| compound | space group | method | result |
|---|---|---|---|
| Ta2Mo13 | P-1 | r²SCAN | calculated electronic band gap 0.0 eV |
| Nb5Ga2Sb | I4/mcm | r²SCAN | imaginary dielectric function ε_2 (interband only) at 3 eV 16; imaginary dielectric function ε_2 (interband only) at 5 eV 9.7 |